DFT results

- MgCdSTe in Pmm2, neutral S vacancy, 32-atom cell, from the pure elements: LDA formation energy 3.29 eV
- Pb3S2Se(010) surface in No. 11, t_film = 6.3 Å: r2SCAN surface energy 0.49 J/m²
- MoOBr4 in No. 79, Cl substitutional on O (ClO), 1 out of 5: HSE06 (remark: doubtful: it includes the strain energy of another functional's geometry) substitution energy 2.21 eV
- Ba4Sr3Ca2 in C2/m, (010) surface, 10.0 Å film: HSE06 density of states within about 0.2 eV of the Fermi level 1.225 states/eV per atom
- PdAu2Sn2Sb2 in No. 12: r²SCAN+SOC (remark: doubtful: it includes the strain energy of another functional's geometry) formation energy -0.22 eV per atom
- LaAuSTe in No. 57, Br substitutional on S (BrS), 1 out of 8: r2SCAN substitution energy 0.67 eV
- Ga2PAs in P3m1, Si substituting for P (site 1 of 2), 1 in 8: r2SCAN lattice constant a 3.917 Å, lattice constant c 12.98 Å, mean distance from the doped site to its 4 nearest neighbours 2.377 Å, change in volume per atom 0.412 %
- Mn6CN2(11-20) surface in No. 162, t_film = 9.4 Å: PBEsol mean distance to the nearest neighbour 1.892 Å, distance between the film's outermost nuclei 8.321 Å, shortest distance between two atoms 1.870 Å
- Ba2SrMg3O6 in No. 5: mBEEF energy of mixing from BaMgO2 and SrMgO2 in the P3121 structure 3.409 meV/atom
- Cu4Zn4Al in No. 139: LDA density of states within about 0.4 eV of the Fermi level 0.239 states/eV per atom
- Nb2Ni2GeSi in Pmc21: PBEsol elastic Debye temperature 467.4 K
- Sc3Pd7(100) surface in No. 12, t_film = 21.1 Å: WC theoretical band gap 0.00 eV
- Ba2HfSe4 in No. 11: evGW@r²SCAN theoretical band gap 3.55 eV
- SrSn2As2(11-20) surface in No. 166, t_film = 6.3 Å: HSE06 ionization potential 4.11 eV
- La12Ag2AuZn6Al3 in C2/m: HSE06 (remark: doubtful: it includes the strain energy of another functional's geometry) energy of mixing from La4AgZn2Al and La4AuZn2Al in the C2/m structure -1.157 meV/atom
- Ca2Rh2Sb(100) surface in No. 15, t_film = 4.8 Å: r2SCAN surface energy 1.17 J/m²
- VNi6In in No. 123: r²SCAN+rVV10 (remark: doubtful: the average over energy may be far from the value at the Fermi level itself, and can even change the other way) density of states within about 0.4 eV of the Fermi level 0.633 states/eV per atom
- IrPd3Al4 in No. 146, Ga substitutional on Al (GaAl) (next to 6 Al, 2 Ir and 5 Pd), 1 out of 16: r²SCAN+SOC (remark: doubtful: it includes the strain energy of another functional's geometry) substitution energy 0.66 eV
- Ca2RhPt3 in No. 166, neutral Rh vacancy (VRh), 24-atom supercell, elemental reference states: r2SCAN formation energy 1.51 eV
- Zr3FeCo2Ga3 in No. 189: PBEsol volume 15.1 Å³ per atom
- Cu4Mg2SiGeSe4S4 in No. 38: HSE06 energy of mixing from Cu4Mg2SiGeS8 and Cu4Mg2SiGeSe8 in the Amm2 structure 7.399 meV/atom
- Sn4SbAs2(101) surface in No. 121, t_film = 5.2 Å: HSE12s density of states within about 0.2 eV of the Fermi level 0.419 states/eV per atom
- CoNi2Cu in No. 123: PET-OMat-S (machine-learned potential) bulk modulus 181 GPa
- M-type LuTaO4, S substitutional on O (SO) (3-fold site), 1 out of 16: MACE-MPA-0 (machine-learned potential) substitution energy 4.63 eV